Calculated properties

Calculations on the tetragonal Be1 Cd1 Se2(100) surface in P4̄m2, tetragonal with r2SCAN+rVV10 yield a surface energy of 0.53 J/m2.

Calculations on the (01-18) surface of Ti5Al2CN2 in R-3m with r2SCAN yield a surface energy of 2.08 J/m2.

Calculations on the (11-2) surface of Cu2CdGeTeS3 in Cm with r2SCAN yield a surface energy of 0.45 J/m2.

With r2SCAN, we obtain for the tetragonal B1 C1 Lu1 Ni1(001) surface in P4/nmm, tetragonal (spin-paired calculation) a surface energy of 1.66 J/m2.

With r2SCAN+rVV10, we obtain for the triclinic Cl1 I1 Pt1(011̄) surface in P1̄, triclinic a surface energy of 0.18 J/m2.

Calculations on the hexagonal B3 Ir2(101̄2) surface in P6₃/mmc, hexagonal with r2SCAN (remark: perhaps lowered by a distortion) yield a surface energy of 1.76 J/m2.

With r2SCAN, we obtain for the orthorhombic Nb1 Ni2 Ta1 V2(011) surface in Amm2, orthorhombic (spin-paired calculation) a surface energy of 2.81 J/m2.

With r2SCAN, we obtain for the tetragonal Cu6 O8 Ta1(110) surface in I422, tetragonal a surface energy of 0.74 J/m2.

With r2SCAN+U+rVV10, we obtain for the tetragonal Mo2 O6 W1(210) surface in P4₂/mnm, tetragonal a surface energy of 1.80 J/m2.

With r2SCAN, we obtain for the tetragonal V₅Si₃(111) surface a surface energy of 2.59 J/m2.

Calculations on the orthorhombic Ba3 O7 Ti2(010) surface in Fmm2, orthorhombic with r2SCAN yield a surface energy of 0.42 J/m2.

With PBEsol, we obtain for the hexagonal N1 Si3 Ta5(112̄1) surface in P6₃/mcm, hexagonal a surface energy of 2.48 J/m2.

Calculations on the orthorhombic K1 Sc1 Te3 Zn1(130) surface in Cmcm, orthorhombic with r2SCAN yield a surface energy of 0.29 J/m2.

Calculations on the tetragonal Al1 Ti5 Zn2(100) surface in I4/mmm, tetragonal with r2SCAN yield a surface energy of 1.84 J/m2.

With r2SCAN, we obtain for the orthorhombic Ir2 W1(013) surface in Immm, orthorhombic a surface energy of 2.63 J/m2.

Calculations on the (110) surface of LiAlSe2 in I-42d with r2SCAN yield a surface energy of 0.55 J/m2.

With r2SCAN, we obtain for the (100) surface of Zn2Ni3SnO8 in C2/m a surface energy of 1.13 J/m2.

Calculations on the orthorhombic As1 Cu1 Mg1(410) surface in Pnma, orthorhombic with r2SCAN+rVV10 yield a surface energy of 0.82 J/m2.

Calculations on the monoclinic Ca3 Mo1 O6(010) surface in P2₁/c, monoclinic with r2SCAN yield a surface energy of 1.04 J/m2.

With r2SCAN+rVV10, we obtain for the tetragonal Ag1 Cd1 Cu1 Se4 Sn1(101) surface in I4̄, tetragonal a surface energy of 0.56 J/m2.

Calculations on the (101) surface of SrCdO2 in Pnma with r2SCAN yield a surface energy of 1.10 J/m2.

With r2SCAN, we obtain for the (2-10) surface of Zn8Ge4Si4BiP15 in P1 a surface energy of 0.85 J/m2.

With r2SCAN, we obtain for the MoB-type WB(001) surface a surface energy of 2.72 J/m2.

Calculations on the tetragonal Bi3 In5(101) surface in I4/mcm, tetragonal with RPBE (remark: perhaps lowered by a distortion) yield a surface energy of 0.16 J/m2.